| Formula | Symmetry | Case | Method | Result |
|---|---|---|---|---|
| AlGaO3 | R-3c | - | GGA-PBEsol | volume per atom 9 Å^3/atom |
| ordered Sn0.25Ge0.625Si0.125 | P3m1 | P_Ge (site 1 of 5), x_P = 20% | r²SCAN | lattice parameter a 4.153 Å; lattice parameter c 13.48 Å; avg. dopant–NN distance (4 neighbors) 2.534 Å; lattice volume change on a per-atom basis -0.820 % |